[PBE+D4] AlIn2P3 [P1, #1]: orientationally averaged effective hole mass (harmonic average) = 0.217 m_e
[PET-OMat-S+D3(BJ) (machine-learned potential)] BiSbSe2Te [P2/m], sheet, 2 layers: energy of cleavage = 0.37 J m-2
[DFT-PBEsol] MgZnCl4 [P-4m2], Au substituting for Mg, 1 in 4: net magnetic moment of the simulation cell (spin only) = 1 μ_B, highest spin magnetic moment among all atomic sites = 0.416 μ_B
[DFT-PBE] (11-20) GaHfLi surface [P-6m2, #187], film thickness 6.6 Å: average DOS within approximately ±0.2 eV of the Fermi level = 1.150 states/eV per atom
[DFT-PBEsol] (010) SSeZn2 surface [Cm, #8], film thickness 5.8 Å: average nearest-neighbour interatomic distance = 2.304 Å, extent of the slab's atomic coordinates along the surface normal = 4.282 Å, minimum distance between any two atoms = 2.247 Å
[DFT-r2SCAN] (10-11) AlB2-type B2Nb surface, film thickness 8.3 Å: vacuum work function = 4.25 eV; vs expt.: B2Nb (P6/mmm): work function 3.65 eV (thermionic emission)
[PBE0@PBE] GaB2N2As [Cm]: theoretical band-gap energy = 1.65 eV
[DFT (LDA)] GeCr2SiSe6 [R3], sheet, 2 layers: net magnetic moment μ = 0.60 Bohr magnetons per atom
[rev-vdW-DF2] SeTeW [P-3m1, #164], two-dimensional crystal, N = 3 layers: average nearest-neighbour interatomic distance = 2.617 Å, vertical height h between the lowest and highest atoms = 17.05 Å, mean interlayer d-spacing = 6.725 Å
[DFT-PBE] Cu2GaInO4 [P-3m1, #164] (remark: doubtful): low-frequency dielectric constant = 10.4
[DFT-PBE] MgO6Zn5 [P3m1, #156], neutral Zn vacancy (VZn) (site 3 of 5), pure-element reservoirs, 36-atom supercell: E_form = 5.37 eV
[DFT-PBEsol] (10-10) C3Ta2Ti surface [P-3m1, #164], film thickness 10.8 Å: vacuum work function = 4.36 eV
[DFT-PBEsol] (11-20) HfZr surface [P-6m2, #187], film thickness 6.4 Å: vacuum work function = 3.16 eV
[DFT-PBEsol] Ag2Nb4O11 [R3c, #161], N at the O position (NO) (site 5 of 5), substitution level 1/22: energy of substitution = 4.72 eV
[PBE0@PBE] Ge2Si3 [C2/m, #12]: theoretical E_g (direct) = 2.030 eV
[DFT-PBEsol] (110) Cl2CsRb surface [P4/mmm, #123], film thickness 6.7 Å: average nearest-neighbour interatomic distance = 3.275 Å, extent of the slab's atomic coordinates along the surface normal = 3.505 Å, minimum distance between any two atoms = 3.183 Å
[DFT-PBE] GeNiPtSi, (110)-cut slab, ~7 Å thick ({110} of the parent tetragonal lattice), outermost Ge replaced by Hf (remark: doubtful): average DOS within approximately ±0.2 eV of the Fermi level = 0.325 states/eV per atom
[DFT-PBEsol] tetragonal YBa2Cu3O6 [P4/mmm], C substituting for O (6-fold site), 16.7% C: average DOS within approximately ±0.4 eV of the Fermi level = 0.418 states/eV per atom
[DFT-PBEsol] NbP2Ta [Imm2, #44], neutral Ta vacancy (VTa), pure-element reservoirs, 36-atom supercell (remark: doubtful: it includes the strain energy of another functional's geometry): E_form = 4.71 eV
[MS2] Ge3C [P3m1]: average DOS within approximately ±0.4 eV of the Fermi level = 0.127 states/eV per atom
[DFT-PBE] (100) GeNiTi surface [Pnma, #62], film thickness 6.2 Å (remark: doubtful: it includes the strain energy of another functional's geometry): surface energy γ = 2.25 J m-2
[DFT-PBE] CGe2Si [P3m1, #156]: cell volume per atom = 17.0 Å³/atom
[DFT-PBE] (100) GeSbZr surface [P4/nmm, #129], film thickness 7.6 Å (remark: doubtful): average DOS within approximately ±0.2 eV of the Fermi level = 0.579 states/eV per atom
[DFT-PBE] BiO3Ru [R3c, #161] (remark: doubtful): average DOS within approximately ±0.4 eV of the Fermi level = 0.570 states/eV per atom
[SevenNet-l3i5+D3(BJ) (machine-learned potential)] In6SSe5 [Cm, #8]: VRH shear modulus G = 12.03 GPa, VRH-averaged elastic modulus E = 31.66 GPa, Poisson's ratio (Voigt–Reuss–Hill average) = 0.316
[DFT-PBEsol] BiSbSe3, neutral Bi-on-Se antisite (next to 3 Bi) in a sheet, under +1.5% of biaxial strain in its plane, 35-atom cell (remark: doubtful): vacuum work function = 5.36 eV
[PBE+D3(BJ)] WMoS4 [Cm], sheet, 1 layer: average nearest-neighbour interatomic distance = 2.405 Å, vertical height h between the lowest and highest atoms = 3.154 Å, unit cell dimension a = 3.156 Å, length of lattice vector b = 10.93 Å
[DFT-PBE] GeGa2Te4, neutral Te vacancy (next to 6 Ga) in a sheet, 28-atom cell (remark: doubtful): vacuum work function = 3.94 eV
[DFT-PBE] BN, (110)-cut slab, ~9 Å thick, outermost B replaced by In: average DOS within approximately ±0.2 eV of the Fermi level = 0.236 states/eV per atom
[HSE06@PBE] BaS2Sn, (010)-cut slab, ~12 Å thick, outermost Ba replaced by Sr: theoretical E_g (direct) = 2.441 eV
[CHGNet 0.3.0 (machine-learned potential)] TiTaRuCo [P4mm], (110) surface, 4.3 Å film: surface energy γ = 1.23 J m-2
[DFT-PBEsol] CNNbTi [I-4m2, #119]: unit cell dimension a = 4.340 Å, length of lattice vector c = 8.698 Å